Simulation summary

## 2H-gallium arsenide(10-10) slab, slab thickness = 13.8 Å
r2SCAN results
ionization potential: 5.10 eV
lab value: GaAs (F-43m): ionisation energy 5.5 eV (photoemission threshold)

## rhombohedral CdPbTe2(11-20) slab in R-3m, slab thickness = 4.5 Å
r2SCAN+rVV10 results
ionization potential: 5.16 eV

## monoclinic CsO2Sb(001) slab in C2/c, slab thickness = 7.1 Å
LDA results
ionization potential: 4.64 eV

## SnS2, neutral S-on-Sn antisite in a sheet, 36-atom cell
PBEsol results
ionization potential: 6.71 eV